crystal	space group	case	theory	calculated Eg [eV]
AsSe2	C2/m	at 2 GPa	vdW-DF2	0.37
In5AlN3As3	P3m1	using the In5AlN3P3 cell parameters	HSE06	0.00
C14H10Sb4	P-1	-	HSE06+D3(BJ)	0.00
InGaSeTe	P-6m2	-	LDA	0.00